First-principles data

Task: estimate the RPBE result for In grain boundary diffusion along the Σ9 (221)[1-10] symmetric tilt boundary in fcc Cu (remark: the same calculation in r2SCAN missed its lab check).
Answer: energy difference between substitutional In and the most stable state of In there 0.14 eV, energy difference between the substitutional In–vacancy pair on Cu sites and the most stable state of In there 0.00 eV and excess energy of interstitial or interstitialcy In over the most favorable In state there 0.87 eV